DFT results

Q: What does PBEsol give for the magnesium gold antimonide MgAuSb in P63mc, no. 186?
A: The average volume per atom is 22.3 Å3/atom.